At the r2SCAN level, the (103) surface of Ir3Ge [I4/mcm] shows a work function of 4.99 eV.
At the r²SCAN+rVV10 level, a (1 0 0) slab of Pt5B2 [C2/c] shows a work function of 5.53 eV.
At the LDA level, a (3 1 0) slab of ZrZn [Pm-3m] shows a work function of 4.13 eV.
At the r2SCAN level, a (0 2 1) slab of Y5Te3 [Pnma] shows a work function of 3.14 eV.
At the r2SCAN level, a (0 2 1) slab of NiV9O15 [P-1] shows a work function of 3.90 eV.
At the r2SCAN level, a (2 1 0) slab of Sc3Ni2 [P4/mbm] (non-spin-polarized) shows a work function of 3.09 eV.
According to r²SCAN+rVV10, the (111) surface of Y2InSe [Cmcm] has a work function of 3.53 eV.
At the RPBE level, the (112) surface of Cu5Au6 [Immm] shows a work function of 4.65 eV.
At the r2SCAN level, a (10-11) slab of AcIr3Ga2 [P6/mmm] shows a work function of 4.29 eV.
According to r2SCAN, a (0001) slab of Ti5CuSb3 [P63/mcm] has a work function of 3.45 eV.
According to r2SCAN, a (1 1 0) slab of Zr2Be2Pb [P4/mbm] has a work function of 4.24 eV.
At the r2SCAN level, the (100) surface of Hf3Ni4As4 [Immm] (no spin) shows a work function of 4.15 eV.
At the r2SCAN level, a (0 0 1) slab of Ti5Al2Sn [Fmmm] shows a work function of 3.90 eV.
According to r2SCAN, a (0 1 1) slab of Sr2BiO4 [Pbam] has a work function of 3.59 eV.
According to r2SCAN, a (10-12) slab of V2GeN [P63/mmc] has a work function of 4.04 eV.
According to r2SCAN, the (213) surface of Ti4WIr3 [I4/mmm] has a work function of 3.88 eV.